Simulation summary

- trigonal BaCa2NbO9SrTa in P3m1, #156: AM05 formation enthalpy -3.0 eV per atom
- trigonal Ga2LaMgNi2 in P-3m1, #164: AM05 formation enthalpy -0.5 eV per atom
- orthorhombic AlLa2Pb in Amm2, #38: MACE-MPA-0 (machine-learned potential) formation enthalpy -0.5 eV per atom
- tetragonal Cu3Pd in I4/mmm, #139: BEEF-vdW (remark: doubtful: it includes the strain energy of another functional's geometry) formation enthalpy -0.1 eV per atom
- tetragonal Ge2V in I4/mmm, #139: rSCAN formation enthalpy -0.1 eV per atom
- monoclinic PtTa4 in C2/m, #12: PET-OMat-S (machine-learned potential) formation enthalpy -0.2 eV per atom
- orthorhombic Al2S2Se in Imm2, #44: MACE-MPA-0+D3(BJ) (machine-learned potential) formation enthalpy -1.0 eV per atom
- tetragonal Ag2HgSbTe4 in I-42m, #121: DFT (r2SCAN) formation enthalpy -0.1 eV per atom
- trigonal C4HfSn2Ti in P3m1, #156: hybrid DFT (HSE06) formation enthalpy 0.3 eV per atom
- rhombohedral Al2BaPt in R3m, #160: DFT (r2SCAN) formation enthalpy -0.8 eV per atom
- orthorhombic AuCs2CuO4 in Amm2, #38: DFT (r2SCAN) formation enthalpy -1.0 eV per atom
- trigonal SSe5Zr3 in P3m1, #156: rev-vdW-DF2 (remark: doubtful: it includes the strain energy of another functional's geometry) formation enthalpy -1.4 eV per atom